Simulation summary

formula; symmetry; system; method; remark; surface energy [J/m²]; expt.
magnesium metagermanate (MgGeO3); C2/m, #12; (100) surface, 12.4 Å thick film; DFT (r2SCAN); doubtful: it includes the strain energy of another functional's geometry; 0.45; -
antifluorite Li2S; Fm-3m; (110) surface, 6.0 Å film; rSCAN; -; 0.59; -
epsilon-dititanium nitride(001) surface; -; 7.5 Å thick film; rVV10; -; 2.87; -
Sc2AlN3; Immm; (001) surface, 13.9 Å film; DFT (LDA); doubtful: it includes the strain energy of another functional's geometry; 3.03; -
tin (Sn); Fm-3m, #225; (111) surface, 16.4 Å thick film; PET-OMAD-S (machine-learned potential); -; 0.37; Sn (I41/amd): mean surface energy 0.673 J/m² (at melting point, in vacuum, zero creep)
SnSiC2(11-20) surface; P63mc, #186; 6.7 Å thick film; PET-OMat-S (machine-learned potential); -; 1.70; -
TiVO4; Cmmm; (100) surface, 12.9 Å film; PET-OMat-S (machine-learned potential); -; 0.28; -
beryllia (BeO); P42/mnm, #136; (001) surface, 6.7 Å thick film; DFT (PBEsol); -; 1.92; -
Fe4Co(110) surface; I4/m, #87; 4.5 Å thick film; PET-OMat-S (machine-learned potential); -; 2.58; -
manganese(II) sulfide (MnS); Fm-3m, #225; (001) surface, 14.9 Å thick film; SevenNet-0 (machine-learned potential); not the ground state; 0.35; -
tetrapalladium sulfide (Pd4S); P-421c, #114; (100) surface, 10.2 Å thick film; DFT (PBEsol); -; 1.67; -
Sn2SbCl(11-20) surface; R-3m, #166; 4.5 Å thick film; DFT (PBE); -; 0.22; -